Calculated properties

With r²SCAN, we obtain for TiNbCu$_4$Al$_2$ (P4/mmm, #123) (m/n superlattice, m = 1, n = 1) a density of 6.809 g cm⁻³, an average nearest-neighbor distance of 2.574 Å, a lattice parameter along the a axis of 2.856 Å, a c of 13.42 Å, an average distance from Ti to its 12 nearest neighbors of 2.759 Å and an average distance from Nb to its 12 nearest neighbors of 2.795 Å. With r²SCAN, we obtain for Ta$_2$NiIrP$_2$ (Pmn2$_1$, #31) (m/n superlattice, m = 2, n = 2) a density of 13.67 g cm⁻³, an average nearest-neighbor distance of 2.394 Å, a lattice parameter along the a axis of 3.676 Å, a b-axis length of 6.233 Å, a c of 7.152 Å and an average distance from Ir to its 12 nearest neighbors of 2.713 Å. In the lab, YGe2 (I41/amd) shows a = 4.064, c = 13.669 Å (ThSi2 type, powder X-ray diffraction). With r²SCAN, we obtain for YGe$_2$ (I4$_1$/amd, #141) a density of 5.991 g cm⁻³, an average nearest-neighbor distance of 2.703 Å, a lattice parameter along the a axis of 3.968 Å, a c of 16.48 Å and an average distance from Ge to its 3 nearest neighbors of 2.535 Å. With r²SCAN, we obtain for PdPtZn2O4 (R-3m) (1 + 1 superlattice) a density of 8.962 g cm⁻³, an average nearest-neighbor distance of 1.952 Å, a lattice parameter along the a axis of 2.954 Å, a c of 36.50 Å, an average distance from Pd to its 2 nearest neighbors of 1.940 Å and an average distance from Pt to its 2 nearest neighbors of 1.924 Å.